compound	case	method	remark	angle of its flight from the normal (as the HfF3O comes clear) [degrees]	kinetic energy of its lateral motion (as the HfF3O comes clear) [eV]	kinetic energy of its rotation and vibration (as the HfF3O comes clear) [eV]	kinetic energy of the slab (as the HfF3O comes clear) [eV]	largest displacement in the slab (as the HfF3O comes clear) [Å]
rearranged form of amorphous HfO2 with F, then modified (O replaced by 2 F: 1.7 per nm²)	recoil ejection of HfF from the surface, kick along the outward normal to the group HfF as a whole, which has 5 Hf-O and 2 Hf-F bonds to the surface and whose Hf lies 3.35 Å below the highest atom, 1.19 nm² cell at 0 K, one trajectory after a recoil of 18.64 eV	r2SCAN molecular dynamics	may be off, as the trajectory didn't conserve energy well; a learned potential made the glass	17	0.29	1.62	2.22	1.37